Calculated properties

| Formula | System | Method | Remark | Calculated energy band gap (counting any defect levels) [eV] |
|---|---|---|---|---|
| Lu-doped Pbcn HfO$_{2}$ (6.25 cat.% Lu) with compensating O vacancies on 1.56% of O sites | -2% biaxial strain relative to the polar phase's (001) plane, lowest-energy orientation for this phase, one Hf$_{30}$Lu$_{2}$O$_{63}$ SQS cell | PBEsol | not checked against measurements | 3.68 |
| HfO$_{2}$ + 9.38 at.% Y + 9.38 at.% P (cation basis), orthorhombic Pbca, antipolar | no applied stress, one SQS realization with cell contents Hf$_{26}$Y$_{3}$P$_{3}$O$_{64}$ | HSE06 on r²SCAN+rVV10 geometries | not checked against measurements | 5.51 |
| Zn$_{0.67}$Mg$_{0.33}$O:Zr with compensating cation vacancies, layered hexagonal with the layers fixed flat, cation-site fractions 4.17% Zr and 4.17% vacant | no applied stress, one SQS realization with cell contents Zn$_{28}$Mg$_{16}$Zr$_{2}$O$_{48}$ | HSE06 on r²SCAN+rVV10 geometries | this method missed its lab check | 3.29 |